First-principles data

Q: What does r2SCAN give for a sheet of CdTeMoO6 (-1.5% uniaxial strain in its plane, at right angles to a shortest lattice vector)?
A: The strain energy is 0.093 meV per atom and the uniaxial stress as force per unit width (positive for tension) is -0.339 N/m.